r²SCAN with HSE06 band edges predicts that N on O's site in K2Na4Be2O5 [P42/mnm] (site 8j at 0.23 0.23 0.36, in the growth that favours it most) has an E_form (EF at midgap) of 1.77 eV.
r²SCAN+rVV10 with HSE06 band edges gives O_Se in cinnabar-type mercury selenide (in the growth that favours it most) (remark: further charges may be stable) an E_form (EF at midgap) of 0.78 eV.
r²SCAN+rVV10 with HSE06 band edges gives Li_Cd in CaCdSe4Sn2 [P2/m] (in the growth that favours it most) (remark: Its formation energy is below zero at every Fermi level, so either the crystal takes up this defect in bulk, or a competing phase that would limit it isn't listed) an E_form (EF at midgap) of -0.30 eV.
r²SCAN with HSE06 band edges gives interstitial F in Y(CN2)F [P21/m] (in equilibrium with the phases into which the crystal would decompose) (remark: further charges may be stable) an E_form (EF at midgap) of 2.67 eV.